Computed values

Q: What does HSE06+SOC give for free holes in ordered Ba₁.₅Sr₀.₅YSbO₆ (R3)?
A: The peak τ-scaled power factor σS²/τ at room temperature is 27 ×10¹⁰ W/(m K² s), the peak τ-scaled power factor σS²/τ at 600 K is 35 ×10¹⁰ W/(m K² s) and the peak τ-scaled power factor σS²/τ at 900 K is 39 ×10¹⁰ W/(m K² s).

Q: What does HSE06+SOC give for electrons in Ge(SO4)2 (C2/c)?
A: The peak τ-scaled power factor σS²/τ at room temperature is 5.1 ×10¹⁰ W/(m K² s), the peak τ-scaled power factor σS²/τ at 600 K is 16 ×10¹⁰ W/(m K² s) and the peak τ-scaled power factor σS²/τ at 900 K is 27 ×10¹⁰ W/(m K² s).

Task: estimate the PBEsol+SOC result for intermetallic TaNb₂Sn (P4₂/mmc).
Answer: superconducting Tc for a Coulomb pseudopotential of 0.10 16 K and superconducting Tc for a Coulomb pseudopotential of 0.16 12 K

Task: estimate the r²SCAN result for RbGe3NbO9 (P-6c2).
Answer: max. thickness-shear k² 0.0 %, maximum effective transverse piezoelectric coefficient e31,f 0.03 C/m² and maximum harvesting FOM (e31,f)²/(ε_0ε_r) 0.01 GPa